r²SCAN+rVV10 gives the band of the Si-O stretch of OH bonded to Si (3 modes per cell) at the reacting site before the step O-H* + SiMe3(NMe2) → O-SiMe3* + HNMe2 on α-quartz SiO2(0001) with 9.7 geminal silanols per nm² (1.4 nm² cell) a mean bond distance of the stretching bonds of 1.625 Å and a Cartesian harmonic force constant k coupling the two atoms along their bond of 26.4 eV/Å².